Simulation summary

## gas-phase reaction Ni(tmeda)Cl2 → Ni(CH3N(CH2)CH2CH2N(CH3)CH3)Cl + HCl, tmeda: tetramethylethylenediamine
ωB97M-V//PBE0-D3(BJ) results
remark: not checked against measurements; a ground state's spin is unsure
ΔrH(298 K): 243.8 kJ/mol

## β-Si3N4, P-for-N substitution (PN), charge +1, spin 1/2, on the N site with 3 Si at a mean 1.73 Å, about C3h symmetry, nucleus: N with 3 Si at 1.76 Å, 2.78 Å from the atom with the most spin, mean of 2 alike
HSE06 results
remark: this charge is never the stable one
smallest-magnitude principal value of the ¹⁴N hyperfine tensor: 11.2 MHz
principal component of A(¹⁴N) with the second-largest magnitude: 11.2 MHz
largest-magnitude principal component of the nitrogen-14 hyperfine interaction: 29.6 MHz
part of the ¹⁴N hyperfine constant a_iso due to core-electron spin polarization: -5.92 MHz

## single Cu adatom at a B-type step on Cu(111) with 50% W in the edge row, at every other site
r2SCAN+rVV10 results
remark: this method missed its lab check on barriers; the added element's arrangement is assumed
upper-terrace surface diffusion activation energy, hop mechanism: 0.049 eV
activation energy for hopping down over the step edge, starting at the upper edge: 0.284 eV
ES barrier for descent by hopping, E_saddle(step) − E_saddle(terrace): -0.012 eV
energy barrier for an adatom at the upper step edge to descend by exchange with a step-edge atom: 0.001 eV
step-edge (Ehrlich–Schwoebel) barrier for interlayer exchange, descent saddle minus terrace saddle: -0.296 eV

## reaction C6H6* → CHCHCHCHCHCH* on W(110)
r2SCAN+rVV10//rev-vdW-DF2 results
remark: the same calculation in rev-vdW-DF2 missed its lab check
ETS − EIS, with the adsorbed reactant as initial state: 0.99 eV
ETS − E(gas-phase reactant): -1.96 eV

## 4H-SiC, P-for-C substitution adjacent to an interstitial O atom (P_C–O_i), 4H structure, charge state -1, at the carbon site coordinated by 4 silicon atoms at 1.89 Å
r2SCAN results
remark: such values missed their lab check
initial-state C 1s core-level shift (CLS) in binding energy vs. pristine bulk, mean over 2 atoms 1.9 Å from the defect centre: -1.11 eV
initial-state shift in C 1s core-electron binding energy (ΔCEBE) from its perfect-crystal value, for a single atom 2.0 Å from the defect center: -0.62 eV
carbon 1s initial-state core-level shift (CLS) in binding energy with respect to the pristine crystal, for the one atom with the lower value among 2 inequivalent types 3.7 Å from the center of the defect: -1.28 eV
initial-state C 1s core-level binding energy shift relative to the pristine crystal, averaged over 2 atoms at 3.7 Å from the defect center (higher value of 2 inequivalent site types at that distance): -0.77 eV
initial-state shift in C 1s core-electron binding energy (ΔCEBE) from its perfect-crystal value, for a single atom 4.7 Å from the defect center: -0.65 eV

## amorphous HfSiO4, one Kr atom, at one cell's bottleneck, in a ring of 2 Hf, 5 Si and 7 O atoms, centred 2.26 Å from the nearest atom of the undisturbed glass, closest contact Kr to O 2.74 Å
transition-state theory on r2SCAN+rVV10 results
remark: not checked against measurements; a learned potential made the glass; uncertain by an order of magnitude or more; a real film may be far more permeable
log₁₀ gas permeability in mol·m/(m²·s·Pa), that cell, dilute limit, 25 °C: -45.7
log₁₀ gas permeability in mol·m/(m²·s·Pa), that cell, dilute limit, 200 °C: -34.1
log₁₀ gas permeability in mol·m/(m²·s·Pa), that cell, dilute limit, 400 °C: -28.1
log₁₀ gas permeability in mol·m/(m²·s·Pa), that cell, dilute limit, 900 °C: -22.1

## monoclinic HfO2(010) between TiN(001) electrodes with 3.7 more O per nm², O atom (bonded to 1 H at 0.97 Å, 1 Ti at 2.05 Å and 1 Hf at 2.06 Å; bonded to the added H; 2.0 Å into the monoclinic HfO2(010) from the electrode's outer plane) at interstitial H (2.2 Å into the monoclinic HfO2(010) from the electrode's outer plane) in a stack
r2SCAN ΔSCF results
remark: atoms' shifts narrowly missed their lab check; one small model of the interface
ΔEB(O 1s) relative to the same atom in the defect-free system: 2.03 eV

## GaAs, Mg-for-Ga substitution (MgGa), q = -1, without phonon-carrier scattering
PBEsol (partly with r2SCAN force constants) + T-matrix and Boltzmann transport results
remark: the same calculation in r2SCAN missed its lab check on dopants that give free carriers; the defect's scattering is probably a little low
phonon thermal conductivity at 300 K and a defect density of 1 × 10¹⁷ cm⁻³: 35.9 W/(m K)
lattice thermal conductivity (LTC) with 1 × 10^18 defects/cm^3 at T = 300 K: 35.7 W/(m K)
κL at 300 K with 1 × 10¹⁹ defects/cm³: 34.1 W/(m K)
lattice thermal conductivity κL (300 K, 1e20 defects/cm³): 25.9 W/(m K)
lattice thermal conductivity at 300 K for a defect concentration of 1 × 10²¹ cm⁻³: 12.7 W/(m K)

## YAl3N4 (Cm), Ru on Y's site, an ordered alloy
r2SCAN with HSE06 band edges results
remark: less sure for a partly filled d or f shell; the host's gap may be too narrow
(+2/+1) charge transition level above the VBM: 1.30 eV
(+2/+1) charge transition level below the CBM: 2.41 eV
(+1/0) charge transition level above the VBM: 2.25 eV
(+1/0) charge transition level below the CBM: 1.46 eV
(0/-1) charge transition level above the VBM: 3.26 eV
(0/-1) charge transition level below the CBM: 0.45 eV

## amorphous InGaZnO4 generated with a cooling rate of 270 K/ps, O atom (bonded to 1 Ga and 3 Zn; to 1 Ga and 2 Zn without the defect; 3.05 Å from the defect) at interstitial H (charge +1; as a hydroxyl; nearest metals Zn at 2.3 Å, Zn at 2.4 Å, Ga at 2.5 Å, Ga at 2.8 Å and In at 3.2 Å)
LAK on r2SCAN geometries results
remark: such values missed their lab check; a learned potential made the glass
C_Q (e²qQ/h) of ¹⁷O: -3.04 MHz

## gaseous RhCp(OH2), name: aqua(cyclopentadienyl)rhodium
PBE0-D3(BJ)//ωB97X-D3(BJ) results
remark: the singlet is spin-contaminated, so the true gap is probably about twice this
relative electronic energy of the singlet (triplet = 0): 0.26 eV

## vacancy-compensated Ba-doped Pca2₁ ZrO2, Ba on 9.38% of cation sites and vacancies on 4.69% of O sites, σ = 0, single SQS configuration, Zr29Ba3O61
HSE06 results
remark: not checked against measurements; the polar phase is strongly distorted
direction-averaged optical permittivity: 4.54

## reaction Ru(tmm)* + O* → Ru* + CH2C(CH2)CH2O* on Ru(10-11), tmm: trimethylenemethane
optB88-vdW//rev-vdW-DF2 results
remark: the same calculation in rev-vdW-DF2 missed its lab check; the saddle is only one stage's, and another may be higher; DFT didn't follow the whole path
reaction barrier referenced to the separately adsorbed reactants: 2.05 eV

## the gas-phase ion-pair formation e⁻ + MoO2Br2 → MoO2Br⁺ + Br⁻ + e⁻
CCSD(T)//ωB97X-D3(BJ) results
remark: not checked against measurements; some of this molecule's thresholds have a large triples correction
thermochemical onset at 0 K: 9.47 eV

## the gas-phase reaction ZnEt2(thf) → ZnEt2 + THF, thf: tetrahydrofuran
r2SCAN-D4//PBE0-D3(BJ) results
remark: not checked against measurements
bond dissociation enthalpy (BDE) at 298 K: 30.7 kJ/mol

## amorphous ternary oxide containing gallium and zinc in a mole ratio of 5 to 1, O atom (neighbours Ga at 1.78 Å (which has 3 O), Ga at 1.90 Å (5 O), Ga at 2.00 Å (5 O); 3.18 Å from the defect) at an O vacancy (charge +1; the missing O was bonded to 2 Ga and 1 Zn; nearest metals Ga at 1.9 Å, Ga at 1.9 Å, Zn at 2.6 Å, Ga at 3.1 Å and Ga at 3.3 Å)
LAK on r2SCAN geometries results
remark: a learned potential made the glass; this form is never the stable one in HSE06
l = 0 component of the spin population in the atom's PAW augmentation sphere: 0.004 electrons
np↑ − np↓ within the atomic PAW sphere: 0.061 electrons

## amorphous HfO2 with 6.7 OH per nm², reaction HfCl4 → HfCl3* + Cl* at a full inhibitor layer of (dimethylamino)trimethylsilane (bound by SiMe3(NMe2) + H* → SiC3H9* + C2H7N; 2.5 per nm²), less one molecule per cell,, 1.19 nm² cell
r2SCAN+rVV10 results
remark: not checked against measurements; an unconfirmed saddle; one patch of a glass that a learned potential made
energy of the transition state with respect to the separated reactants: -1.56 eV
ΔE‡ (from the adsorbed state): 0.85 eV
inhibitor-induced shift in transition-state energy (inhibited minus uninhibited surface, each at its best site): 0.72 eV

## layered hexagonal (held flat) AlN with Be on 2.08% of the cation sites and O on 2.08% of the anion sites, stress-free, one quasi-random Al47BeN47O cell
HSE06 on r2SCAN+rVV10 geometries results
remark: not checked against measurements
valence band offset relative to the wurtzite phase (anion-aligned): 1.17 eV
LUMO level relative to the wurtzite phase's LUMO, aligned at the anions: 0.33 eV

## conversion of surface-bound MoOF4 and AlH2 into surface-bound MoOF3 and AlH2F on Mo(110)
rev-vdW-DF2 results
remark: this method puts whole depositions too far uphill
reaction energy for separately adsorbed reactants and products: -1.40 eV

## orthorhombic Si2N2O (No. 36), interstitial H atom (H_i), spin-polarized, total moment 0 μB at charge state +1 and 1 μB at charge state 0
HSE06 + one-dimensional multiphonon theory results
remark: a lower electronic state was found; one charge is never the lowest (negative U); the carrier changes its orbital on the way; one vibration describes it poorly; such values missed their lab check badly, and real capture can be far faster
direct non-radiative multiphonon capture cross-section for holes at 300 K, defect initially in charge state 0: 9.7e-16 cm²
direct non-radiative multiphonon capture cross-section for holes at 150 K, defect initially in charge state 0: 1.2e-15 cm²
direct non-radiative multiphonon capture cross-section for holes at 450 K, defect initially in charge state 0: 9.2e-16 cm²
hole trapping coefficient at 300 K via direct multiphonon emission, trap charge state 0 prior to capture: 7.5e-09 cm³/s
Ea of the hole-capture cross-section σp(T) around 300 K (initial charge state q = 0): 0.00 eV

## H-terminated Si(001)-(2×1) under +1.5% biaxial strain, reaction H* + H* → H2(g) (recombinative desorption; both atoms leave one Si atom) with both atoms from the first of two neighbouring top atoms that aren't dimerised (SiH-H and SiH-H), in-plane supercell area 2.44 nm²
ωB97M-V//r2SCAN+rVV10 with a CCSD(T) cluster correction results
remark: r2SCAN+rVV10 missed its lab check on barriers
forward activation energy: 2.10 eV
activation energy of the reverse reaction starting from the adsorbed products: -0.02 eV

## hexagonal MoP (No. 187), freestanding NW (wire axis ∥ [2-1-10], D = 0.83 nm), 12 atoms per unit cell, composition Mo6P6
r2SCAN results
remark: magnetic here, unlike the bulk, perhaps spuriously; functionals differ widely on its moments
max. site magnetic moment: 0.89 Bohr magnetons
minimum atomic magnetic moment m_min (negative when opposite to the largest moment): -0.09 Bohr magnetons
sum of local magnetic moments per 12-atom cell: 0.67 Bohr magnetons

## Cl⁻ + Fe(CO)4⁺ ion-pair channel of gas-phase FeCl(CO)4 under electron impact
ωB97M-V//ωB97X-D3(BJ) results
remark: not checked against measurements; a ground state's spin is unsure
thermochemical onset at 0 K: 6.61 eV

## amorphous-phase GaF3, reaction Ga(hfac)2* + F* + Hhfac(g) → Ga(hfac)3* + HF(g) at a top Ga atom (originally bonded to 5 F), 1.39 nm² slab cell
r2SCAN+rVV10 results
remark: not checked against measurements; a state may be metastable; crowded by its periodic images; one site of one small amorphous model
reaction energy of the ligand uptake step: 0.54 eV

## V3B4 (Immm), (110) top surface, current in that plane and perpendicular to [1-10], single crystal with fully diffuse surfaces
r2SCAN + a Boltzmann size-effect model results
remark: not checked against measurements; its bulk resistivity comes from a calculation that missed its lab check
film resistivity ρ at t = 5 nm, T = 295 K: 18.7 micro-ohm cm
film resistivity ρ at t = 10 nm, T = 295 K: 14.8 micro-ohm cm
film resistivity ρ at t = 20 nm, T = 295 K: 12.7 micro-ohm cm

## beta-Ga2O3 (C2/m), Li migration by the interstitial mechanism, path: the lowest for long-range travel along one line, charge +1
PBEsol results
remark: not checked against measurements
migration barrier: 0.33 eV
pressure derivative of the migration barrier, dE_m/dP: 0.8 Å³
dE_m/dε for in-plane biaxial strain, (001) plane (ε > 0 in tension): -30 meV/%
strain coefficient of the migration energy under uniaxial tension along [100]: -16 meV/%

## the gas-phase dissociation GeH3(SH)⁺ → GeH2(SH)⁺ + H
ωB97M-V//ωB97X-D3(BJ) results
remark: not checked against measurements
dissociation energy at 0 K: 1.32 eV

## tetragonal La7Ni16 (No. 121), at the r2SCAN equilibrium geometry
HSE06 results
resistivity–mean free path product for transport along a, constant-λ approximation: 32.2 ×10⁻¹⁶ Ω m²
(ρ₀λ)_c, constant mean free path: 34.5 ×10⁻¹⁶ Ω m²
resistivity × mean free path (constant MFP, based on direction-averaged conductivity): 32.9 ×10⁻¹⁶ Ω m²

## α-quartz SiO2, C-for-Si substitution adjacent to an O interstitial (C_Si–O_i), charge 0, C1 symmetry, local vibrational mode: the 3rd highest of 5, mainly a stretch of O-O, in a phonon gap
r2SCAN results
remark: its lab check passed, but had no case like this
Δω_harm (¹²C→¹³C at defect C): -4.2 cm^-1
harmonic wavenumber shift Δν on substituting ¹⁸O for ¹⁶O at the defect's oxygen site: -22.7 cm^-1
Δω_harm (¹⁶O → ¹⁸O, one O at 1.45 Å from the defect O): -18.4 cm^-1

## transition state for the gas-phase abstraction reaction SiH3N(CH3)2 + H → SiH2N(CH3)2 + H2, on the doublet potential energy surface
ωB97X-D3(BJ) results
imaginary frequency magnitude: 804 cm^-1
Hirshfeld fragment charge (first reactant): 0.05 e
sum of atomic spin populations over the first reactant: 0.34

## pristine RuAl (110) facet, C atom (bonded to 3 H and Si; one of 3 alike) of intact adsorbed SiMe3(OH), surface coverage 1.00 nm⁻²
RPBE ΔSCF on r2SCAN+rVV10 geometries results
remark: not checked against measurements; the hole is probably overscreened in this small cell; a charge-transfer final state, so the main line may lie higher
core-level C 1s binding-energy shift (relative to C bonded to 3 H and Si in gaseous SiMe3(OH), after adding the adsorbate-free surface's work function): -0.06 eV

## reaction Al(N(CH3)2)2(MeCp)* → Al(N(CH3)2)(MeCp)* + N(CH3)2* on Al/Sc-terminated Al3Sc(111)
harmonic transition-state theory on rev-vdW-DF2 results
remark: this method missed its lab check on barriers
decadic logarithm of the forward rate coefficient in s⁻¹ at 200 °C: 7.7
decadic logarithm of the forward rate coefficient in s⁻¹ at 300 °C: 8.7
decadic logarithm of the forward rate coefficient in s⁻¹ at 400 °C: 9.4
lg(k_rev/s⁻¹) at 300 °C, site-normalised, unit coverages: 5.9
log10 of the fraction of gas-phase collisions with the surface that lead to reaction at 300 °C: 0.0